Relaxed structures from a DFT study of these cases:
- a 2-atom Co cluster on bare AlN(10-10)
- a single Co adatom on bare AlN(10-10)
- a 3-atom Co cluster on bare AlN(10-10)
- a 4-atom Co cluster on bare AlN(10-10)
- a 5-atom Co cluster on bare AlN(10-10)
- a 6-atom Co cluster on bare AlN(10-10)

They can include metastable forms and reference structures, such as a clean host or a free molecule. Learned potentials proposed many of the starting structures, and made any amorphous part.

A slab (Al48Co5N48, net moment 9 μB), relaxed in r2SCAN+rVV10 with the first 48 atoms held:
101
Lattice="10.556 0 0 -4.6852 8.7729 0 0 0 27.4" pbc="T T F"
N 8.3 0.931 2
N 0.482 2.393 2
N 3.22 3.856 2
N 5.958 5.318 2
N -1.861 6.78 2
N 0.877 8.242 2
Al 1.306 0.851 2.201
Al 4.044 2.313 2.201
Al 6.782 3.775 2.201
Al -1.037 5.237 2.201
Al 1.701 6.699 2.201
Al 4.439 8.161 2.201
Al 6.656 0.716 2.763
N 3.024 0.928 2.84
Al -1.162 2.178 2.763
N 5.762 2.39 2.84
Al 1.576 3.64 2.763
N -2.057 3.853 2.84
Al 4.313 5.102 2.763
N 0.681 5.315 2.84
Al -3.505 6.564 2.763
N 3.419 6.777 2.84
Al -0.767 8.026 2.763
N -4.399 8.239 2.84
N 6.92 0.221 4.64
N -0.898 1.683 4.64
N 1.84 3.146 4.64
N 4.577 4.608 4.64
N -3.241 6.07 4.64
N -0.503 7.532 4.64
Al -0.01 0.019 4.68
Al 2.728 1.482 4.68
Al 5.466 2.944 4.68
Al -2.352 4.406 4.68
Al 0.386 5.868 4.68
Al 3.124 7.33 4.68
Al 5.277 0.003 5.512
N 1.644 0.218 5.535
Al 8.015 1.465 5.512
N 4.381 1.681 5.535
Al 0.197 2.927 5.512
N 7.119 3.143 5.535
Al 2.935 4.389 5.512
N -0.699 4.605 5.535
Al 5.672 5.852 5.512
N 2.039 6.067 5.535
Al -2.146 7.314 5.512
N 4.776 7.529 5.535
Al 1.356 0.741 7.336
N 8.3 0.96 7.341
Al 4.108 2.211 7.336
N 0.467 2.41 7.306
N 3.214 3.877 7.306
Al -0.988 5.118 7.328
N 5.934 5.333 7.34
Al 1.773 6.592 7.328
N -1.881 6.795 7.322
N 0.875 8.267 7.322
Al 6.852 3.663 7.358
Al 4.493 8.041 7.358
Al 6.651 0.747 8.196
N 3.017 0.941 8.195
Al -1.151 2.225 8.227
N 5.75 2.412 8.23
Al 1.56 3.669 8.173
N -2.056 3.888 8.247
Al 4.268 5.119 8.228
N 0.667 5.341 8.156
Al 7.028 6.586 8.196
N 3.389 6.796 8.246
Al -0.785 8.06 8.154
N -4.411 8.261 8.229
N 1.852 3.124 9.906
Al 0.409 5.826 9.942
N 6.943 0.184 10.045
Al 2.725 1.488 9.999
N 7.333 6.029 10.045
N -0.492 7.513 9.982
N -0.863 1.692 10.058
Al 5.515 2.958 10.077
Al -2.288 4.356 10.134
N 4.551 4.583 10.06
Al 3.129 7.249 10.133
Al 5.822 8.76 10.076
Al 5.246 0.056 10.699
Al 7.982 1.571 10.692
Al 5.603 5.939 10.693
Al -2.172 7.369 10.699
N 1.654 0.169 10.827
N 4.417 1.645 10.828
N 7.145 3.117 10.875
N -0.623 4.62 10.892
N 1.984 6.013 10.893
N 4.783 7.494 10.875
Al 0.291 2.954 10.979
Al 2.859 4.327 10.98
Co 0.822 5.048 12.281
Co 1.555 1.077 12.483
Co 3.712 2.235 12.481
Co 1.804 3.205 13.162
Co 2.751 1.438 14.403

A slab (Al48Co5N48, net moment 9 μB), relaxed in r2SCAN+rVV10 with the first 48 atoms held:
101
Lattice="10.556 0 0 -4.6852 8.7729 0 0 0 27.4" pbc="T T F"
N 8.3 0.931 2
N 0.482 2.393 2
N 3.22 3.856 2
N 5.958 5.318 2
N -1.861 6.78 2
N 0.877 8.242 2
Al 1.306 0.851 2.201
Al 4.044 2.313 2.201
Al 6.782 3.775 2.201
Al -1.037 5.237 2.201
Al 1.701 6.699 2.201
Al 4.439 8.161 2.201
Al 6.656 0.716 2.763
N 3.024 0.928 2.84
Al -1.162 2.178 2.763
N 5.762 2.39 2.84
Al 1.576 3.64 2.763
N -2.057 3.853 2.84
Al 4.313 5.102 2.763
N 0.681 5.315 2.84
Al -3.505 6.564 2.763
N 3.419 6.777 2.84
Al -0.767 8.026 2.763
N -4.399 8.239 2.84
N 6.92 0.221 4.64
N -0.898 1.683 4.64
N 1.84 3.146 4.64
N 4.577 4.608 4.64
N -3.241 6.07 4.64
N -0.503 7.532 4.64
Al -0.01 0.019 4.68
Al 2.728 1.482 4.68
Al 5.466 2.944 4.68
Al -2.352 4.406 4.68
Al 0.386 5.868 4.68
Al 3.124 7.33 4.68
Al 5.277 0.003 5.512
N 1.644 0.218 5.535
Al 8.015 1.465 5.512
N 4.381 1.681 5.535
Al 0.197 2.927 5.512
N 7.119 3.143 5.535
Al 2.935 4.389 5.512
N -0.699 4.605 5.535
Al 5.672 5.852 5.512
N 2.039 6.067 5.535
Al -2.146 7.314 5.512
N 4.776 7.529 5.535
Al 1.353 0.738 7.324
N 8.288 0.954 7.345
Al 4.111 2.211 7.325
N 0.467 2.413 7.318
N 3.212 3.878 7.318
Al -0.979 5.128 7.34
N 5.945 5.342 7.344
Al 1.76 6.59 7.341
N -1.876 6.794 7.303
N 0.874 8.263 7.304
Al 6.851 3.666 7.351
Al 4.492 8.042 7.353
Al 6.625 0.73 8.215
N 3.008 0.954 8.163
Al -1.166 2.216 8.212
N 5.75 2.414 8.218
Al 1.559 3.672 8.183
N -2.055 3.886 8.247
Al 4.282 5.128 8.212
N 0.672 5.33 8.217
Al -3.499 6.599 8.214
N 3.39 6.795 8.248
Al -0.785 8.059 8.155
N -4.412 8.264 8.222
Al 2.74 1.462 9.947
N -0.49 7.506 9.892
N 1.846 3.136 9.97
Al 0.402 5.838 10.027
N -3.202 6.06 10.048
N 6.911 0.182 10.051
N -0.875 1.675 10.055
Al 5.513 2.935 10.053
Al 8.217 4.367 10.105
N 4.572 4.586 10.052
Al 3.147 7.292 10.113
Al 5.844 8.745 10.057
Al 7.951 1.556 10.676
Al 5.633 5.956 10.673
N 1.663 0.18 10.794
N 4.402 1.646 10.774
Al 0.244 2.93 10.906
N 7.133 3.114 10.875
Al 2.911 4.354 10.914
Al -2.064 7.336 10.914
N 4.794 7.501 10.878
Al 0.524 8.74 10.893
N -0.662 4.558 10.964
N 2.053 6.01 10.963
Co 1.054 6.854 12.407
Co 1.8 0.978 12.473
Co 3.714 1.916 12.503
Co -0.892 5.773 12.451
Co -0.812 8.202 13.08

A slab (Al48Co5N48, net moment 9 μB), relaxed in r2SCAN+rVV10 with the first 48 atoms held:
101
Lattice="10.556 0 0 -4.6852 8.7729 0 0 0 27.4" pbc="T T F"
N 8.3 0.931 2
N 0.482 2.393 2
N 3.22 3.856 2
N 5.958 5.318 2
N -1.861 6.78 2
N 0.877 8.242 2
Al 1.306 0.851 2.201
Al 4.044 2.313 2.201
Al 6.782 3.775 2.201
Al -1.037 5.237 2.201
Al 1.701 6.699 2.201
Al 4.439 8.161 2.201
Al 6.656 0.716 2.763
N 3.024 0.928 2.84
Al -1.162 2.178 2.763
N 5.762 2.39 2.84
Al 1.576 3.64 2.763
N -2.057 3.853 2.84
Al 4.313 5.102 2.763
N 0.681 5.315 2.84
Al -3.505 6.564 2.763
N 3.419 6.777 2.84
Al -0.767 8.026 2.763
N -4.399 8.239 2.84
N 6.92 0.221 4.64
N -0.898 1.683 4.64
N 1.84 3.146 4.64
N 4.577 4.608 4.64
N -3.241 6.07 4.64
N -0.503 7.532 4.64
Al -0.01 0.019 4.68
Al 2.728 1.482 4.68
Al 5.466 2.944 4.68
Al -2.352 4.406 4.68
Al 0.386 5.868 4.68
Al 3.124 7.33 4.68
Al 5.277 0.003 5.512
N 1.644 0.218 5.535
Al 8.015 1.465 5.512
N 4.381 1.681 5.535
Al 0.197 2.927 5.512
N 7.119 3.143 5.535
Al 2.935 4.389 5.512
N -0.699 4.605 5.535
Al 5.672 5.852 5.512
N 2.039 6.067 5.535
Al -2.146 7.314 5.512
N 4.776 7.529 5.535
Al 1.364 0.741 7.34
N 8.288 0.956 7.344
Al 4.102 2.203 7.341
N 0.467 2.407 7.302
N 3.217 3.876 7.304
Al -0.991 5.124 7.325
N 5.945 5.341 7.344
Al 1.769 6.597 7.325
N -1.875 6.799 7.318
N 0.869 8.265 7.318
Al 6.833 3.656 7.352
Al 4.508 8.052 7.351
Al 6.625 0.741 8.212
N 3.015 0.943 8.217
Al -1.156 2.213 8.214
N 5.733 2.408 8.249
Al 1.557 3.673 8.154
N -2.07 3.877 8.221
Al 4.282 5.117 8.215
N 0.666 5.341 8.163
Al -3.508 6.602 8.212
N 3.408 6.801 8.219
Al -0.784 8.058 8.184
N -4.398 8.272 8.247
N 1.852 3.12 9.89
Al 0.397 5.849 9.947
Al 2.744 1.452 10.028
N -0.86 1.673 10.048
N -0.495 7.523 9.97
N 6.914 0.2 10.051
Al 5.489 2.906 10.112
Al 8.186 4.358 10.057
N 4.567 4.569 10.051
N -3.218 6.061 10.055
Al 3.171 7.322 10.053
Al 5.876 8.754 10.105
Al 7.975 1.568 10.673
Al 5.608 5.943 10.676
N -0.68 4.566 10.792
N 2.06 6.032 10.775
Al 0.277 2.949 10.912
N 7.136 3.113 10.877
Al 2.866 4.352 10.893
Al -2.098 7.315 10.907
N 4.79 7.501 10.875
Al 0.568 8.74 10.917
N 1.681 0.172 10.966
N 4.395 1.623 10.962
Co 3.395 2.468 12.403
Co 1.445 1.387 12.452
Co -0.539 5.354 12.473
Co 1.368 6.304 12.5
Co 1.53 3.808 13.075

A slab (Al48Co5N48, net moment 11 μB), relaxed in r2SCAN+rVV10 with the first 48 atoms held:
101
Lattice="10.556 0 0 -4.6852 8.7729 0 0 0 27.4" pbc="T T F"
N 8.3 0.931 2
N 0.482 2.393 2
N 3.22 3.856 2
N 5.958 5.318 2
N -1.861 6.78 2
N 0.877 8.242 2
Al 1.306 0.851 2.201
Al 4.044 2.313 2.201
Al 6.782 3.775 2.201
Al -1.037 5.237 2.201
Al 1.701 6.699 2.201
Al 4.439 8.161 2.201
Al 6.656 0.716 2.763
N 3.024 0.928 2.84
Al -1.162 2.178 2.763
N 5.762 2.39 2.84
Al 1.576 3.64 2.763
N -2.057 3.853 2.84
Al 4.313 5.102 2.763
N 0.681 5.315 2.84
Al -3.505 6.564 2.763
N 3.419 6.777 2.84
Al -0.767 8.026 2.763
N -4.399 8.239 2.84
N 6.92 0.221 4.64
N -0.898 1.683 4.64
N 1.84 3.146 4.64
N 4.577 4.608 4.64
N -3.241 6.07 4.64
N -0.503 7.532 4.64
Al -0.01 0.019 4.68
Al 2.728 1.482 4.68
Al 5.466 2.944 4.68
Al -2.352 4.406 4.68
Al 0.386 5.868 4.68
Al 3.124 7.33 4.68
Al 5.277 0.003 5.512
N 1.644 0.218 5.535
Al 8.015 1.465 5.512
N 4.381 1.681 5.535
Al 0.197 2.927 5.512
N 7.119 3.143 5.535
Al 2.935 4.389 5.512
N -0.699 4.605 5.535
Al 5.672 5.852 5.512
N 2.039 6.067 5.535
Al -2.146 7.314 5.512
N 4.776 7.529 5.535
N 8.289 0.95 7.304
Al 4.104 2.198 7.344
N 0.468 2.411 7.323
Al 6.843 3.662 7.344
N 3.208 3.873 7.327
N 5.949 5.338 7.327
Al 1.761 6.589 7.343
N -1.868 6.801 7.323
Al 4.497 8.05 7.343
N 0.867 8.262 7.304
Al 1.366 0.734 7.351
Al -0.973 5.122 7.351
Al 6.632 0.761 8.172
N 3.012 0.963 8.229
Al 9.361 2.207 8.187
N 5.739 2.432 8.224
Al 1.558 3.661 8.187
N 8.477 3.882 8.229
Al 4.303 5.121 8.181
N 0.683 5.333 8.23
Al -3.512 6.591 8.187
N 3.416 6.783 8.232
Al -0.773 8.069 8.187
N 6.14 8.248 8.23
N 6.928 0.207 9.91
N -0.877 1.662 9.977
N 1.856 3.127 10.046
N 4.586 4.592 10.044
N 7.321 6.045 10.046
Al 3.118 7.34 10.047
N -0.497 7.502 9.976
Al 0.031 0.018 10.078
Al 2.762 1.435 10.104
Al 5.497 2.885 10.088
Al 8.224 4.352 10.103
Al 0.364 5.833 10.077
Al 0.122 3.016 10.683
Al 2.875 4.497 10.693
Al 5.616 5.961 10.693
Al -2.178 7.425 10.684
Al 8.015 1.428 10.845
Al 0.623 8.756 10.844
N 1.662 0.194 10.868
N 4.408 1.642 10.896
N 7.136 3.099 10.896
N -0.689 4.576 10.868
N 2.035 6.07 10.929
N 4.776 7.533 10.927
Co 1.693 7.283 12.511
Co 3.961 8.493 12.511
Co 4.965 1.248 12.785
Co 7.149 2.42 12.784
Co 6.827 0.398 13.741

A slab (Al48Co5N48, net moment 9 μB), relaxed in r2SCAN+rVV10 with the first 48 atoms held:
101
Lattice="10.556 0 0 -4.6852 8.7729 0 0 0 27.4" pbc="T T F"
N 8.3 0.931 2
N 0.482 2.393 2
N 3.22 3.856 2
N 5.958 5.318 2
N -1.861 6.78 2
N 0.877 8.242 2
Al 1.306 0.851 2.201
Al 4.044 2.313 2.201
Al 6.782 3.775 2.201
Al -1.037 5.237 2.201
Al 1.701 6.699 2.201
Al 4.439 8.161 2.201
Al 6.656 0.716 2.763
N 3.024 0.928 2.84
Al -1.162 2.178 2.763
N 5.762 2.39 2.84
Al 1.576 3.64 2.763
N -2.057 3.853 2.84
Al 4.313 5.102 2.763
N 0.681 5.315 2.84
Al -3.505 6.564 2.763
N 3.419 6.777 2.84
Al -0.767 8.026 2.763
N -4.399 8.239 2.84
N 6.92 0.221 4.64
N -0.898 1.683 4.64
N 1.84 3.146 4.64
N 4.577 4.608 4.64
N -3.241 6.07 4.64
N -0.503 7.532 4.64
Al -0.01 0.019 4.68
Al 2.728 1.482 4.68
Al 5.466 2.944 4.68
Al -2.352 4.406 4.68
Al 0.386 5.868 4.68
Al 3.124 7.33 4.68
Al 5.277 0.003 5.512
N 1.644 0.218 5.535
Al 8.015 1.465 5.512
N 4.381 1.681 5.535
Al 0.197 2.927 5.512
N 7.119 3.143 5.535
Al 2.935 4.389 5.512
N -0.699 4.605 5.535
Al 5.672 5.852 5.512
N 2.039 6.067 5.535
Al -2.146 7.314 5.512
N 4.776 7.529 5.535
N 8.295 0.952 7.306
Al 4.092 2.194 7.329
N 0.459 2.409 7.342
Al 6.853 3.668 7.329
N 3.2 3.87 7.322
N 5.955 5.342 7.323
Al 1.75 6.589 7.334
N -1.86 6.808 7.341
Al 4.503 8.059 7.334
N 0.863 8.258 7.306
Al 1.375 0.739 7.357
Al -0.982 5.117 7.357
Al 6.639 0.748 8.172
N 3.022 0.965 8.248
Al 9.348 2.196 8.227
N 5.746 2.42 8.159
Al 1.554 3.663 8.198
N 8.469 3.873 8.248
Al 4.294 5.135 8.156
N 0.67 5.337 8.228
Al -3.511 6.595 8.195
N 3.413 6.79 8.19
Al -0.757 8.075 8.226
N -4.412 8.261 8.23
N 6.932 0.199 9.904
Al 5.486 2.905 9.946
N 1.859 3.11 10.049
N 4.585 4.589 9.984
N -3.22 6.033 10.047
Al 3.121 7.338 9.986
Al 0.041 0.037 10.072
Al 2.791 1.436 10.134
N 9.631 1.661 10.06
Al 8.207 4.325 10.135
Al 0.342 5.836 10.069
N -0.47 7.542 10.059
Al 0.127 3.018 10.692
Al 2.909 4.447 10.723
Al 5.637 5.906 10.703
Al -2.182 7.422 10.69
N 2.046 6.025 10.806
N 4.81 7.498 10.818
N 1.669 0.196 10.876
N 4.455 1.699 10.898
N 7.062 3.09 10.901
N -0.695 4.572 10.875
Al 5.368 0.033 10.969
Al 7.939 1.405 10.972
Co 5.907 2.108 12.284
Co 1.974 6.882 12.479
Co 4.112 8.067 12.477
Co 6.888 0.25 13.158
Co 3.161 7.244 14.395

A slab (Al48Co5N48, net moment 9 μB), relaxed in PBEsol with the first 48 atoms held:
101
Lattice="10.556 0 0 -4.6852 8.7729 0 0 0 27.4" pbc="T T F"
N 8.3 0.931 2
N 0.482 2.393 2
N 3.22 3.856 2
N 5.958 5.318 2
N -1.861 6.78 2
N 0.877 8.242 2
Al 1.306 0.851 2.201
Al 4.044 2.313 2.201
Al 6.782 3.775 2.201
Al -1.037 5.237 2.201
Al 1.701 6.699 2.201
Al 4.439 8.161 2.201
Al 6.656 0.716 2.763
N 3.024 0.928 2.84
Al -1.162 2.178 2.763
N 5.762 2.39 2.84
Al 1.576 3.64 2.763
N -2.057 3.853 2.84
Al 4.313 5.102 2.763
N 0.681 5.315 2.84
Al -3.505 6.564 2.763
N 3.419 6.777 2.84
Al -0.767 8.026 2.763
N -4.399 8.239 2.84
N 6.92 0.221 4.64
N -0.898 1.683 4.64
N 1.84 3.146 4.64
N 4.577 4.608 4.64
N -3.241 6.07 4.64
N -0.503 7.532 4.64
Al -0.01 0.019 4.68
Al 2.728 1.482 4.68
Al 5.466 2.944 4.68
Al -2.352 4.406 4.68
Al 0.386 5.868 4.68
Al 3.124 7.33 4.68
Al 5.277 0.003 5.512
N 1.644 0.218 5.535
Al 8.015 1.465 5.512
N 4.381 1.681 5.535
Al 0.197 2.927 5.512
N 7.119 3.143 5.535
Al 2.935 4.389 5.512
N -0.699 4.605 5.535
Al 5.672 5.852 5.512
N 2.039 6.067 5.535
Al -2.146 7.314 5.512
N 4.776 7.529 5.535
Al 1.352 0.736 7.332
N 8.287 0.958 7.35
Al 4.112 2.211 7.332
N 0.465 2.412 7.322
N 3.212 3.881 7.324
Al -0.978 5.127 7.347
N 5.949 5.342 7.349
Al 1.758 6.588 7.347
N -1.878 6.794 7.302
N 0.876 8.265 7.304
Al 6.854 3.662 7.364
Al 4.491 8.042 7.359
Al 6.625 0.73 8.226
N 3.008 0.96 8.178
Al -1.164 2.217 8.231
N 5.743 2.416 8.244
Al 1.555 3.667 8.189
Al 4.291 5.127 8.217
N 0.673 5.328 8.233
Al -3.494 6.597 8.229
Al -0.787 8.062 8.152
N -4.413 8.262 8.232
N -2.054 3.89 8.267
N 3.389 6.793 8.265
N -0.493 7.503 9.876
Al 2.744 1.455 9.975
N 1.85 3.136 9.982
Al 0.387 5.837 10.049
N 6.907 0.185 10.059
N -0.871 1.678 10.069
Al 5.517 2.919 10.091
Al -2.325 4.364 10.136
N 4.579 4.581 10.073
N -3.191 6.06 10.064
Al 3.148 7.304 10.126
Al 5.837 8.743 10.068
Al 7.953 1.557 10.691
Al 5.644 5.96 10.692
N 1.655 0.175 10.813
N 4.398 1.635 10.838
Al 2.897 4.386 10.843
N 7.135 3.119 10.914
Al -2.047 7.338 10.941
N 4.789 7.502 10.908
Al 0.524 8.708 10.914
Al 0.271 2.886 10.989
N -0.647 4.544 11.02
N 2.05 6.018 11.005
Co 1.721 1.029 12.44
Co -0.851 5.814 12.413
Co 1.074 6.865 12.407
Co 3.726 1.642 12.567
Co -0.73 8.093 13.002

A slab (Al48Co5N48, net moment 9 μB), relaxed in rev-vdW-DF2 with the first 48 atoms held:
101
Lattice="10.556 0 0 -4.6852 8.7729 0 0 0 27.4" pbc="T T F"
N 8.3 0.931 2
N 0.482 2.393 2
N 3.22 3.856 2
N 5.958 5.318 2
N -1.861 6.78 2
N 0.877 8.242 2
Al 1.306 0.851 2.201
Al 4.044 2.313 2.201
Al 6.782 3.775 2.201
Al -1.037 5.237 2.201
Al 1.701 6.699 2.201
Al 4.439 8.161 2.201
Al 6.656 0.716 2.763
N 3.024 0.928 2.84
Al -1.162 2.178 2.763
N 5.762 2.39 2.84
Al 1.576 3.64 2.763
N -2.057 3.853 2.84
Al 4.313 5.102 2.763
N 0.681 5.315 2.84
Al -3.505 6.564 2.763
N 3.419 6.777 2.84
Al -0.767 8.026 2.763
N -4.399 8.239 2.84
N 6.92 0.221 4.64
N -0.898 1.683 4.64
N 1.84 3.146 4.64
N 4.577 4.608 4.64
N -3.241 6.07 4.64
N -0.503 7.532 4.64
Al -0.01 0.019 4.68
Al 2.728 1.482 4.68
Al 5.466 2.944 4.68
Al -2.352 4.406 4.68
Al 0.386 5.868 4.68
Al 3.124 7.33 4.68
Al 5.277 0.003 5.512
N 1.644 0.218 5.535
Al 8.015 1.465 5.512
N 4.381 1.681 5.535
Al 0.197 2.927 5.512
N 7.119 3.143 5.535
Al 2.935 4.389 5.512
N -0.699 4.605 5.535
Al 5.672 5.852 5.512
N 2.039 6.067 5.535
Al -2.146 7.314 5.512
N 4.776 7.529 5.535
Al 1.355 0.737 7.339
Al 4.11 2.209 7.339
N 0.465 2.412 7.322
N 3.214 3.88 7.322
Al -0.981 5.125 7.349
Al 1.763 6.591 7.349
N -1.879 6.794 7.312
N 0.875 8.265 7.312
N 8.288 0.956 7.356
Al 6.849 3.661 7.37
N 5.944 5.342 7.356
Al 4.497 8.042 7.37
Al 6.627 0.728 8.239
N 3.011 0.952 8.197
Al -1.161 2.213 8.241
Al 1.558 3.672 8.192
Al 4.283 5.121 8.241
N 0.67 5.335 8.229
Al -3.499 6.596 8.239
Al -0.782 8.054 8.173
N 5.742 2.412 8.259
N -2.057 3.887 8.275
N 3.39 6.796 8.275
N -4.405 8.268 8.26
N -0.489 7.506 9.917
Al 2.738 1.463 9.988
N 1.841 3.143 9.964
Al 0.406 5.83 10.045
N 6.902 0.183 10.083
N -0.869 1.676 10.087
Al 5.507 2.924 10.11
Al 8.22 4.364 10.142
N 4.567 4.58 10.087
N -3.199 6.064 10.084
Al 3.149 7.292 10.141
Al 5.855 8.747 10.111
Al 7.958 1.551 10.725
Al 5.632 5.947 10.726
N 1.678 0.189 10.908
N 4.388 1.636 10.905
N 7.133 3.115 10.93
N 4.791 7.502 10.931
Al 0.274 2.91 10.99
Al 2.906 4.315 10.991
N -0.655 4.557 11.008
N 2.054 6.004 11.008
Al -2.057 7.332 10.958
Al 0.528 8.712 10.957
Co 1.648 1.262 12.444
Co 3.521 2.258 12.445
Co -0.839 5.785 12.449
Co 1.135 6.841 12.449
Co -0.722 7.942 13.11

A slab (Al48Co5N48, net moment 7 μB), relaxed in PBEsol with the first 48 atoms held:
101
Lattice="10.556 0 0 -4.6852 8.7729 0 0 0 27.4" pbc="T T F"
N 8.3 0.931 2
N 0.482 2.393 2
N 3.22 3.856 2
N 5.958 5.318 2
N -1.861 6.78 2
N 0.877 8.242 2
Al 1.306 0.851 2.201
Al 4.044 2.313 2.201
Al 6.782 3.775 2.201
Al -1.037 5.237 2.201
Al 1.701 6.699 2.201
Al 4.439 8.161 2.201
Al 6.656 0.716 2.763
N 3.024 0.928 2.84
Al -1.162 2.178 2.763
N 5.762 2.39 2.84
Al 1.576 3.64 2.763
N -2.057 3.853 2.84
Al 4.313 5.102 2.763
N 0.681 5.315 2.84
Al -3.505 6.564 2.763
N 3.419 6.777 2.84
Al -0.767 8.026 2.763
N -4.399 8.239 2.84
N 6.92 0.221 4.64
N -0.898 1.683 4.64
N 1.84 3.146 4.64
N 4.577 4.608 4.64
N -3.241 6.07 4.64
N -0.503 7.532 4.64
Al -0.01 0.019 4.68
Al 2.728 1.482 4.68
Al 5.466 2.944 4.68
Al -2.352 4.406 4.68
Al 0.386 5.868 4.68
Al 3.124 7.33 4.68
Al 5.277 0.003 5.512
N 1.644 0.218 5.535
Al 8.015 1.465 5.512
N 4.381 1.681 5.535
Al 0.197 2.927 5.512
N 7.119 3.143 5.535
Al 2.935 4.389 5.512
N -0.699 4.605 5.535
Al 5.672 5.852 5.512
N 2.039 6.067 5.535
Al -2.146 7.314 5.512
N 4.776 7.529 5.535
N 8.303 0.954 7.287
N 0.48 2.416 7.322
N 3.209 3.875 7.335
N 5.947 5.338 7.335
N -1.878 6.794 7.322
N 0.856 8.252 7.287
Al 1.368 0.73 7.368
Al 4.1 2.204 7.357
Al 6.842 3.668 7.357
Al -0.971 5.118 7.368
Al 1.77 6.581 7.358
Al 4.498 8.038 7.358
Al 6.621 0.781 8.096
Al -1.183 2.216 8.172
Al 1.568 3.656 8.21
Al 4.313 5.103 8.214
Al -3.514 6.579 8.21
Al -0.787 8.065 8.172
N 3.015 0.97 8.263
N 5.73 2.451 8.261
N 8.47 3.883 8.264
N 0.688 5.33 8.259
N 3.424 6.766 8.268
N 6.14 8.241 8.259
N 6.929 0.203 9.782
N -0.849 1.668 9.945
N -0.517 7.483 9.945
Al 0.036 0.02 10.114
N 1.874 3.135 10.08
N 4.588 4.588 10.104
Al 0.361 5.831 10.115
N 7.306 6.036 10.08
Al 3.11 7.355 10.089
Al 2.785 1.435 10.166
Al 5.509 2.863 10.18
Al 8.21 4.332 10.167
Al 8.017 1.399 10.707
Al 0.124 3.019 10.697
Al 2.858 4.535 10.743
Al 5.595 5.996 10.744
Al -2.182 7.425 10.697
Al 0.644 8.74 10.705
N 1.663 0.199 10.916
N -0.693 4.578 10.915
N 4.432 1.597 11.018
N 7.159 3.054 11.018
N 2.009 6.111 11.028
N 4.758 7.579 11.028
Co 1.765 7.532 12.42
Co 3.713 8.569 12.417
Co 5.308 0.891 12.736
Co 7.256 1.936 12.732
Co 6.921 0.218 14.12

A slab (Al48Co5N48, net moment 9 μB), relaxed in rev-vdW-DF2 with the first 48 atoms held:
101
Lattice="10.556 0 0 -4.6852 8.7729 0 0 0 27.4" pbc="T T F"
N 8.3 0.931 2
N 0.482 2.393 2
N 3.22 3.856 2
N 5.958 5.318 2
N -1.861 6.78 2
N 0.877 8.242 2
Al 1.306 0.851 2.201
Al 4.044 2.313 2.201
Al 6.782 3.775 2.201
Al -1.037 5.237 2.201
Al 1.701 6.699 2.201
Al 4.439 8.161 2.201
Al 6.656 0.716 2.763
N 3.024 0.928 2.84
Al -1.162 2.178 2.763
N 5.762 2.39 2.84
Al 1.576 3.64 2.763
N -2.057 3.853 2.84
Al 4.313 5.102 2.763
N 0.681 5.315 2.84
Al -3.505 6.564 2.763
N 3.419 6.777 2.84
Al -0.767 8.026 2.763
N -4.399 8.239 2.84
N 6.92 0.221 4.64
N -0.898 1.683 4.64
N 1.84 3.146 4.64
N 4.577 4.608 4.64
N -3.241 6.07 4.64
N -0.503 7.532 4.64
Al -0.01 0.019 4.68
Al 2.728 1.482 4.68
Al 5.466 2.944 4.68
Al -2.352 4.406 4.68
Al 0.386 5.868 4.68
Al 3.124 7.33 4.68
Al 5.277 0.003 5.512
N 1.644 0.218 5.535
Al 8.015 1.465 5.512
N 4.381 1.681 5.535
Al 0.197 2.927 5.512
N 7.119 3.143 5.535
Al 2.935 4.389 5.512
N -0.699 4.605 5.535
Al 5.672 5.852 5.512
N 2.039 6.067 5.535
Al -2.146 7.314 5.512
N 4.776 7.529 5.535
N 8.298 0.954 7.3
N 0.478 2.414 7.328
N 3.209 3.874 7.341
N 5.948 5.338 7.341
N -1.876 6.795 7.329
N 0.858 8.256 7.299
Al 1.371 0.73 7.371
Al 4.103 2.201 7.363
Al 6.843 3.664 7.363
Al -0.972 5.118 7.372
Al 1.766 6.582 7.359
Al 4.5 8.041 7.359
Al 6.625 0.772 8.135
Al -1.183 2.214 8.189
Al 1.565 3.656 8.221
Al 4.31 5.109 8.218
Al -3.511 6.581 8.221
Al -0.785 8.063 8.192
N 3.014 0.968 8.27
N 5.734 2.444 8.269
N 8.471 3.882 8.273
N 0.687 5.331 8.266
N 3.421 6.773 8.267
N 6.141 8.242 8.264
N 6.926 0.2 9.845
N -0.859 1.665 9.971
N -0.51 7.489 9.976
Al 0.037 0.018 10.118
N 1.866 3.135 10.095
N 4.586 4.594 10.111
Al 0.365 5.831 10.126
N 7.31 6.039 10.097
Al 3.112 7.346 10.089
Al 2.782 1.439 10.177
Al 5.504 2.871 10.182
Al 8.212 4.335 10.181
Al 0.124 3.007 10.746
Al -2.173 7.42 10.747
Al 8.012 1.411 10.761
Al 2.863 4.521 10.767
Al 5.604 5.985 10.765
Al 0.626 8.757 10.767
N 1.662 0.196 10.927
N -0.689 4.576 10.93
N 4.427 1.62 11.014
N 7.148 3.063 11.024
N 2.022 6.107 11.028
N 4.756 7.567 11.019
Co 1.696 7.478 12.527
Co 3.839 8.606 12.509
Co 7.305 1.963 12.843
Co 5.317 0.849 12.871
Co 7.05 0.102 14.167
